* gaseous Ti(OMe)4(SMe2)⁺, doublet, cation of: (dimethyl sulfide)tetramethoxotitanium: ωB97X-D3(BJ) largest O-Ti-S angle 141 degrees